| crystal | symmetry | case | functional | remark | result |
|---|---|---|---|---|---|
| TiZn3 | Pm-3m | on the lattice of VZn3 | LDA | - | calculated band gap 0.00 eV |
| InGaAl3P5 | Imm2 | +2.4% biaxial strain in the (010) plane | GFN1-xTB (tight binding) | - | volume 23.3 Å³/atom |
| palladium ditelluride (PdTe2) | P-3m1 | -2% uniaxial strain along [1-100] | MACE-MPA-0 (machine-learned potential) | without LO-TO splitting | top optical phonon 156 cm-1 |
| CaCuP | P63/mmc | -0.75% biaxial strain in the (0001) plane | r2SCAN | - | volume 18.2 Å³/atom |
| TiPt2NiSi4 | Pm | - | r2SCAN | doubtful: it includes the strain energy of another functional's geometry | energy of formation -0.54 eV/atom |
| Si5C3 | Cm | - | PET-OMat-S (machine-learned potential) | - | volume 12.8 Å³/atom |
| CaTiO2S | P4/mmm | - | MACE-MPA-0 (machine-learned potential) | - | bulk modulus 125 GPa |
| ZrSiO4 | F-43m | -1.5% biaxial strain in the (110) plane, other dimensions held | r2SCAN | - | energy relative to the unstrained cell 7.915 meV/atom; mean in-plane stress, positive in tension -3.717 GPa |